Calculated properties

AM05 run on Ir₅Pd [P3̄m1, #164] finished: electronic density of states near the Fermi level (within about 0.4 eV) = 1.024 states/eV per atom
DFT (r2SCAN) run on VMnIr₂ [P4/mmm, #123], neutral Ir vacancy (Vac(Ir)), cell size N_atoms = 32 (remark: doubtful) finished: electronic density of states near the Fermi level (within about 0.4 eV) = 0.820 states/eV per atom, electron spin polarization in an energy window around E_F = -30.26 %, cell spin magnetic moment = 17.38 μ_B, max. atomic spin moment m_s = 3.372 μ_B
DFT (r2SCAN) run on TiHf₂NbO₈ [Pmm2, #25] finished: electronic density of states near the Fermi level (within about 0.4 eV) = 0.150 states/eV per atom
TM run on VRh2Ga [P4/mmm] finished: electronic density of states near the Fermi level (within about 0.4 eV) = 0.669 states/eV per atom